BiSb₂GaTe₆ (space group P1), As_Te (site 2 of 6), 1 in 18 | LDA (remark: doubtful: the cells may differ in a second way, such as a distortion that only some of them made, so their differences needn't come from the stated change) | substitution energy: 0.63 eV
Y₃Ru₂Zn intermetallic (space group P4/mmm), (110) surface plane, 4.8 Å film | PBEsol | surface formation energy: 1.33 J/m^2
zirconium iron nickel silicide (ZrFeNiSi₂) (space group I4̄m2), neutral V_Fe, 25-atom cell | HSE06 | DOS within ~0.4 eV of E_F: 0.294 states/eV per atom
lanthanum bismuth oxide (LaBiO₃) (space group P2₁/c) | HSE06 | calculated largest gap near E_F: 2.825 eV | calculated E_LUMO − E_HOMO: 2.825 eV